1. SrBaF4 (P4/mmm): DFT (PBE) electron effective mass m* 0.54 m_0
2. CsAu3O2 (P-3m1, no. 164): r2SCAN meta-GGA electron effective mass m* 1.33 m_0